germanium-silicon bond oxidation reaction between HO2⁻(aq) and Ge(OSiH3)2(SiH3)-SiH3 (cluster representation of SiGe with its native oxide on top), 1 M etchant, +3 explicit H2O, multi-step oxidation by ωB97M-V/SMD//B3LYP-D4 (remark: this method missed its lab check) → electronic energy of the entrance-channel complex relative to the separated-reactant asymptote -45.4 kJ/mol, relative electronic energy of TS1 (Si–O bond forming, separated reactants = 0) -44.6 kJ/mol, electronic energy of the first intermediate relative to the separated reactants (with the bond whole) -82.3 kJ/mol, electronic energy of the second intermediate relative to the separated reactants (with the bond broken and nothing in its place) -100.2 kJ/mol, electronic energy of the third transition state relative to the separated reactants (Ge-O forms, O-O breaks and H transfer) -60.0 kJ/mol, product complex (PC) electronic energy relative to infinitely separated reactants -542.8 kJ/mol
Ge-H hydrolysis of GeH(GeH3)2-H by H2O (Ge cluster model, aqueous), +2 explicit H2O, pure H2O, direct, no adduct by ωB97M-V/SMD//B3LYP-D4 (remark: this method missed its lab check) → electronic energy of the entrance-channel complex relative to the separated-reactant asymptote -22.7 kJ/mol, electronic energy of the transition state relative to the separated reactants (Ge-O forms, Ge-H breaks and H transfer) 166.3 kJ/mol, product complex (PC) electronic energy relative to infinitely separated reactants 1.3 kJ/mol
silicon nitride wet-etch step in which aqueous H3O⁺ breaks the Si-N bond of the model cluster Si(NH2)2(OH)-NHSiH3 by acid hydrolysis, 1 M etchant, 3 more waters treated explicitly, associative channel by ωB97M-V/SMD//B3LYP-D4 (remark: this method missed its lab check) → electronic energy of the entrance-channel complex relative to the separated-reactant asymptote -88.6 kJ/mol, relative electronic energy of TS1 (Si–O bond forming, separated reactants = 0) -78.9 kJ/mol, ΔEel (separated reactants → INT1 adduct) -100.4 kJ/mol, relative electronic energy of TS2 (3 H transfers, separated reactants as zero) -74.8 kJ/mol, electronic energy of the addition intermediate Int2 relative to the separated-reactant asymptote -153.4 kJ/mol, electronic energy of the third transition state (formation of the Si–O bond) with respect to the isolated reactants -107.7 kJ/mol
wet-etch step in which aqueous HF2⁻ breaks the Si-O bond of the SiO2 cluster model Si(OH)3-OSi(OH)F2, 1 M etchant, 3 more waters treated explicitly, associative channel by ωB97M-V/SMD//B3LYP-D4 (remark: this method missed its lab check) → electronic energy of the entrance-channel complex relative to the separated-reactant asymptote -70.7 kJ/mol, relative electronic energy of TS1 (Si–F bond forming, separated reactants = 0) -51.8 kJ/mol, adduct-intermediate electronic energy measured from the reactants at infinite separation -73.4 kJ/mol, relative electronic energy of transition state 2 (Si-O scission and H transfer, separated reactants as zero) -45.1 kJ/mol, product complex (PC) electronic energy relative to infinitely separated reactants -91.7 kJ/mol
the aqueous cleavage of the Si-N bond of Si(NHSiH3)2F-NHSiH3 (a cluster model of silicon nitride) by HF2⁻, 3 further explicit waters, etchant at 1 mol/L, associative path by ωB97M-V/SMD//B3LYP-D4 (remark: this method missed its lab check) → electronic energy of the entrance-channel complex relative to the separated-reactant asymptote -34.2 kJ/mol, relative electronic energy of TS1 (Si–F bond forming, separated reactants = 0) -20.9 kJ/mol, ΔEel (separated reactants → INT1 adduct) -62.1 kJ/mol, relative electronic energy of TS2 (2 H transfers, separated reactants as zero) -41.6 kJ/mol, electronic energy of the addition intermediate Int2 relative to the separated-reactant asymptote -80.9 kJ/mol, electronic energy of the third saddle point (Si-N breaking) relative to the separated-reactant limit -52.5 kJ/mol
Si–Si bond rupture on H₂O attack in aqueous medium (silicon represented by the cluster Si(OH)3–SiH2OH), microsolvated by 3 additional waters, in pure water, associative channel by ωB97M-V/SMD//B3LYP-D4 (remark: this method missed its lab check) → electronic energy of the entrance-channel complex relative to the separated-reactant asymptote -51.4 kJ/mol, ΔEel(separated reactants → TS1, Si–O formation + 2 H transfers) 26.7 kJ/mol, ΔEel (separated reactants → INT1 adduct) 18.1 kJ/mol, relative electronic energy of TS2 (H transfer, separated reactants as zero) 28.2 kJ/mol, electronic energy of the addition intermediate Int2 relative to the separated-reactant asymptote -10.8 kJ/mol, electronic energy of the third transition state relative to the separated reactants (Si-Si breaks and H transfer) 45.9 kJ/mol
the aqueous oxidation of the Ge-H bond of Ge(OH)3-H by H2O2, 3 further explicit waters, etchant at 1 mol/L, multistep oxidation by ωB97M-V/SMD//B3LYP-D4 (remark: this method missed its lab check) → electronic energy of the entrance-channel complex relative to the separated-reactant asymptote -41.6 kJ/mol, ΔEel(separated reactants → TS1, Ge–O formation + 2 H transfers) 23.7 kJ/mol, adduct-intermediate electronic energy measured from the reactants at infinite separation 8.6 kJ/mol, product complex (PC) electronic energy relative to infinitely separated reactants -422.8 kJ/mol
aqueous reaction of HF plus H3O⁺ with B(OH)F-OSi(OH)3 (a cluster representing borosilicate glass) that breaks the B-O bond, associative reaction path, 1 M etchant as a preformed complex, 3 added explicit waters by ωB97M-V/SMD//B3LYP-D4 (remark: this method missed its lab check) → electronic energy of the entrance-channel complex relative to the separated-reactant asymptote -41.6 kJ/mol, electronic energy change from the isolated reactants to the first TS (boron–fluorine bond formation and hydrogen transfer) -33.4 kJ/mol, ΔEel (separated reactants → INT1 adduct) -78.9 kJ/mol, relative electronic energy of TS2 (H transfer, separated reactants as zero) -56.6 kJ/mol, electronic energy of the addition intermediate Int2 relative to the separated-reactant asymptote -67.0 kJ/mol, product complex (PC) electronic energy relative to infinitely separated reactants -84.6 kJ/mol
the aqueous cleavage of the Ge-O bond of Ge(OH)2F-OGe(OH)3 (a cluster model of GeO2) by H3PO4, 3 further explicit waters, etchant at 1 mol/L, associative path by ωB97M-V/SMD//B3LYP-D4 (remark: this method missed its lab check) → electronic energy of the entrance-channel complex relative to the separated-reactant asymptote -75.7 kJ/mol, relative electronic energy of TS1 (Ge–O bond forming, separated reactants = 0) -70.8 kJ/mol, ΔEel (separated reactants → INT1 adduct) -98.7 kJ/mol, relative electronic energy of TS2 (H transfer, separated reactants as zero) -64.9 kJ/mol, electronic energy of the addition intermediate Int2 relative to the separated-reactant asymptote -79.5 kJ/mol, electronic energy of the third saddle point (Ge-O breaking) relative to the separated-reactant limit -51.0 kJ/mol
the aqueous cleavage of the Si-Si bond of Si(OH)3-SiH2OH (a cluster model of silicon) by HF, 3 further explicit waters, etchant at 1 mol/L, associative path by ωB97M-V/SMD//B3LYP-D4 (remark: this method missed its lab check) → electronic energy of the entrance-channel complex relative to the separated-reactant asymptote -45.7 kJ/mol, electronic energy change from the isolated reactants to the first TS (silicon–fluorine bond formation and hydrogen transfer) -15.1 kJ/mol, ΔEel (separated reactants → INT1 adduct) -40.8 kJ/mol, Eel(TS2, Si–Si breaking) − Eel(separated reactants) 7.1 kJ/mol, relative electronic energy of the second intermediate (bond cleaved, new group at the center, separated reactants set to zero) -17.0 kJ/mol, third transition-state electronic energy for 2 hydrogen transfers, referenced to infinitely separated reactants -2.8 kJ/mol
aqueous-phase reaction of H2O with the hydrogen-terminated Si10 cage that cleaves the SiHF-Si bond at an edge site representing the (100) surface, microsolvated by 3 additional waters, in pure water, associative channel by ωB97M-V/SMD//B3LYP-D4 (remark: this method missed its lab check) → electronic energy of the entrance-channel complex relative to the separated-reactant asymptote -28.6 kJ/mol, ΔEel(separated reactants → TS1, Si–O formation + 2 H transfers) 15.8 kJ/mol, ΔEel (separated reactants → INT1 adduct) 6.3 kJ/mol, Eel(TS2, Si–Si breaking) − Eel(separated reactants) 27.7 kJ/mol, relative electronic energy of the second intermediate (bond cleaved, new group at the center, separated reactants set to zero) 20.3 kJ/mol, third transition-state electronic energy for 2 hydrogen transfers, referenced to infinitely separated reactants 37.1 kJ/mol
the aqueous cleavage of the Si-O bond of Si(OSiH3)2Cl-OSiH3 (a cluster model of SiO2) by HF2⁻, 3 further explicit waters, etchant at 1 mol/L, associative path by ωB97M-V/SMD//B3LYP-D4 (remark: this method missed its lab check) → electronic energy of the entrance-channel complex relative to the separated-reactant asymptote -35.1 kJ/mol, relative electronic energy of TS1 (Si–F bond forming, separated reactants = 0) -38.2 kJ/mol, ΔEel (separated reactants → INT1 adduct) -63.0 kJ/mol, relative electronic energy of TS2 (H transfer, separated reactants as zero) -34.2 kJ/mol, electronic energy of the addition intermediate Int2 relative to the separated-reactant asymptote -32.0 kJ/mol, electronic energy of the third saddle point (Si-O breaking) relative to the separated-reactant limit -24.9 kJ/mol
Si nitride Si-N scission by H3PO4 (Si(OH)3-NHSi(OH)3 cluster, aqueous phase), 1 M etchant, 3 more waters treated explicitly, associative channel by ωB97M-V/SMD//B3LYP-D4 (remark: this method missed its lab check) → electronic energy of the entrance-channel complex relative to the separated-reactant asymptote -59.4 kJ/mol, relative electronic energy of TS1 (Si–O bond forming, separated reactants = 0) -49.5 kJ/mol, adduct-intermediate electronic energy measured from the reactants at infinite separation -72.4 kJ/mol, electronic energy of TS2 (Si-N bond cleavage) relative to the separated reactants -57.5 kJ/mol, product complex (PC) electronic energy relative to infinitely separated reactants -128.5 kJ/mol
cleavage of the Si–Si bond in the Si cluster model Si(OH)3-SiH3 by aqueous OH⁻, 1 M etchant, 2 more waters treated explicitly, associative channel by ωB97M-V/SMD//B3LYP-D4 (remark: this method missed its lab check) → electronic energy of the entrance-channel complex relative to the separated-reactant asymptote -85.5 kJ/mol, electronic energy change from the isolated reactants to the first TS (silicon–oxygen bond formation and hydrogen transfer) -43.9 kJ/mol, ΔEel (separated reactants → INT1 adduct) -72.8 kJ/mol, Eel(TS2, Si–Si breaking) − Eel(separated reactants) -63.4 kJ/mol, relative electronic energy of the second intermediate (bond cleaved, new group at the center, separated reactants set to zero) -97.1 kJ/mol, electronic energy change from the separated reactants to transition state 3 (hydrogen transfer) -78.8 kJ/mol
aqueous Ge(SiH3)F2-SiH3 + HF reaction (Ge–Si cleavage, SiGe cluster model), 3 additional explicit water molecules, 1 M etchant, direct pathway without adduct formation by ωB97M-V/SMD//B3LYP-D4 (remark: this method missed its lab check) → electronic energy of the entrance-channel complex relative to the separated-reactant asymptote -35.6 kJ/mol, electronic energy of the transition state relative to the separated reactants (Ge-F forms, Ge-Si breaks and 3 H transfers) 115.3 kJ/mol, product complex (PC) electronic energy relative to infinitely separated reactants -61.2 kJ/mol
wet-etch step in which aqueous HF2⁻ breaks the Si-O bond of the SiO2 cluster model Si(OH)F2-OSiH3, no further explicit waters, etchant at 1 mol/L, associative path by ωB97M-V/SMD//B3LYP-D4 (remark: this method missed its lab check; with so few waters the separated reactants lie too high, so the etchant seems too reactive) → electronic energy of the entrance-channel complex relative to the separated-reactant asymptote -45.0 kJ/mol, relative electronic energy of TS1 (Si–F bond forming, separated reactants = 0) -43.8 kJ/mol, adduct-intermediate electronic energy measured from the reactants at infinite separation -76.0 kJ/mol, relative electronic energy of transition state 2 (Si-O scission and H transfer, separated reactants as zero) -27.4 kJ/mol, product complex (PC) electronic energy relative to infinitely separated reactants -93.7 kJ/mol
aqueous oxidation of the Si-B bond of SiH2(OH)-BH3⁻ (a cluster model of boron-doped silicon) by peracetic acid, single-step oxidation in 1 M etchant, 3 extra water molecules treated explicitly by ωB97M-V/SMD//B3LYP-D4 (remark: this method missed its lab check) → electronic energy of the entrance-channel complex relative to the separated-reactant asymptote -38.2 kJ/mol, electronic energy of the transition state relative to the separated reactants (Si-O forms, B-O forms, Si-B breaks and O-O breaks) 47.7 kJ/mol, product complex (PC) electronic energy relative to infinitely separated reactants -548.8 kJ/mol
H3PO4-mediated Si–O bond hydrolysis in Si(OSiH3)2(OH)–OSiH3 (SiO2 cluster model) in water, 1 M etchant, 3 more waters treated explicitly, associative channel by ωB97M-V/SMD//B3LYP-D4 (remark: this method missed its lab check) → electronic energy of the entrance-channel complex relative to the separated-reactant asymptote -35.8 kJ/mol, relative electronic energy of TS1 (Si–O bond forming, separated reactants = 0) -13.3 kJ/mol, adduct-intermediate electronic energy measured from the reactants at infinite separation -15.6 kJ/mol, ΔEel(TS2, Si–O cleavage + 2 H transfers) vs. separated reactants 8.1 kJ/mol, product complex (PC) electronic energy relative to infinitely separated reactants -38.1 kJ/mol
aqueous cleavage of the In-O bond of In(OH)2(H2O)-OZn(OH)(H2O)2 (a cluster model of an oxide of In, Ga, Zn or Sn, such as IGZO or ITO) by HF with H3O⁺, reactants plus 3 explicit H2O, preformed etchant complex conc. 1 M, incoming group attaches to the metal first by ωB97M-V/SMD//B3LYP-D4 (remark: this method missed its lab check; includes the metal's uptake of water; the metal may hold too few waters; forms with a further bridge, which can be much lower, were left out) → electronic energy of the entrance-channel complex relative to the separated-reactant asymptote -184.2 kJ/mol, relative electronic energy of TS1 (In–F bond forming, separated reactants = 0) -155.4 kJ/mol, electronic energy of the 1st intermediate (target bond intact, non-water ligand added to the metal) minus the sum of the electronic energies of the isolated reactants -196.0 kJ/mol, relative electronic energy of TS2 (2 H transfers, separated reactants as zero) -140.8 kJ/mol, IM2 electronic energy vs. isolated reactants (non-water ligand added to metal, target bond unbroken) -158.1 kJ/mol, electronic energy of the third saddle point (In-O breaking) relative to the separated-reactant limit -156.3 kJ/mol
aqueous silicon–hydrogen bond oxidation in the Si(GeH3)(SiH3)2–H cluster model of SiGe with HO2⁻ as the oxidizing agent, 1 M etchant, +3 explicit H2O, multi-step oxidation by ωB97M-V/SMD//B3LYP-D4 (remark: this method missed its lab check) → electronic energy of the entrance-channel complex relative to the separated-reactant asymptote -32.3 kJ/mol, relative electronic energy of TS1 (Si–O bond forming, separated reactants = 0) -23.4 kJ/mol, adduct-intermediate electronic energy measured from the reactants at infinite separation -40.0 kJ/mol, product complex (PC) electronic energy relative to infinitely separated reactants -462.2 kJ/mol
the aqueous cleavage of the Si-O bond of Si(OH)3-OPO(OH)2 (a cluster model of phosphosilicate glass) by water (helped by H3PO4), 3 further explicit waters, etchant at 1 mol/L, associative path by ωB97M-V/SMD//B3LYP-D4 (remark: this method missed its lab check) → electronic energy of the entrance-channel complex relative to the separated-reactant asymptote -82.1 kJ/mol, relative electronic energy of TS1 (Si–O bond forming, separated reactants = 0) -44.3 kJ/mol, ΔEel (separated reactants → INT1 adduct) -52.4 kJ/mol, relative electronic energy of TS2 (H transfer, separated reactants as zero) -48.3 kJ/mol, electronic energy of the addition intermediate Int2 relative to the separated-reactant asymptote -51.0 kJ/mol, electronic energy of the third saddle point (Si-O breaking) relative to the separated-reactant limit -47.6 kJ/mol
the aqueous cleavage of the Si-O bond of SiH-O at a corner of the cage Si4O6, whose other corners bear H (a cluster model of hydrogen silsesquioxane) by acid hydrolysis with H3O⁺, 3 further explicit waters, etchant at 1 mol/L, associative path by ωB97M-V/SMD//B3LYP-D4 (remark: this method missed its lab check; probably too high, as the hydronium must stay beside the bond) → electronic energy of the entrance-channel complex relative to the separated-reactant asymptote -25.7 kJ/mol, relative electronic energy of TS1 (Si–O bond forming, separated reactants = 0) -7.8 kJ/mol, adduct-intermediate electronic energy measured from the reactants at infinite separation -8.4 kJ/mol, ΔEel(TS2, Si–O cleavage + 2 H transfers) vs. separated reactants 3.3 kJ/mol, product complex (PC) electronic energy relative to infinitely separated reactants -85.8 kJ/mol
wet-etch step in which aqueous OH⁻ breaks the Ga-P bond of the GaP cluster model Ga(OH)2(H2O)-PH2, 1 further explicit water, etchant at 1 mol/L, hydrolysis by ωB97M-V/SMD//B3LYP-D4 (remark: this method missed its lab check; includes the metal's uptake of water; the metal may hold too few waters; with so few waters the separated reactants lie too high, so the etchant seems too reactive) → electronic energy of the entrance-channel complex relative to the separated-reactant asymptote -127.9 kJ/mol, electronic energy of the first transition state relative to the separated reactants (Ga-O forms and Ga-P breaks) -30.8 kJ/mol, electronic energy of the intermediate relative to the separated reactants (with the bond broken and no new group other than water on the metal) -44.0 kJ/mol, relative electronic energy of TS2 (H transfer, separated reactants as zero) -40.9 kJ/mol, product complex (PC) electronic energy relative to infinitely separated reactants -122.3 kJ/mol
breaking of the Nb-O bond in a cluster model of Nb2O5, NbO(OH)2-ONbO(OH)2, by aqueous H2O2 along a pathway that preserves the latter's O-O bond, 3 extra explicit H2O, [etchant] = 1 M, incoming ligand coordinates to the metal first by ωB97M-V/SMD//B3LYP-D4 (remark: this method missed its lab check; includes the metal's uptake of water; the metal may hold too few waters; forms with a further bridge, which can be much lower, were left out) → electronic energy of the entrance-channel complex relative to the separated-reactant asymptote -72.5 kJ/mol, relative electronic energy of TS1 (Nb–O bond forming, separated reactants = 0) -77.1 kJ/mol, electronic energy of the 1st intermediate (target bond intact, non-water ligand added to the metal) minus the sum of the electronic energies of the isolated reactants -91.6 kJ/mol, relative electronic energy of TS2 (H transfer, separated reactants as zero) -72.5 kJ/mol, IM2 electronic energy vs. isolated reactants (non-water ligand added to metal, target bond unbroken) -82.5 kJ/mol, electronic energy of the third transition state relative to the separated reactants (Nb-O forms and H transfer) -88.0 kJ/mol